Calculated properties

Within r²SCAN+rVV10, a surface Hf atom (bonded to 4 O, 2 F and H; 1.1 Å below the adsorbate-free surface's top heavy atom) beside intact adsorbed Si2H6 on fluorinated (001)-oriented m-HfO2 slab with 7.6 bridge-bonded F atoms per nm² (coverage = 0.95/nm2) (remark: one of several forms of this termination; the surface is metastable, as it has a lower form) is found to have a shortest bond length Hf-O of 1.94 Å, a longest bond length Hf-O of 2.20 Å, a shortest bond length Hf-F of 2.09 Å, a longest bond length Hf-F of 2.14 Å and a bond length Hf-H of 2.24 Å.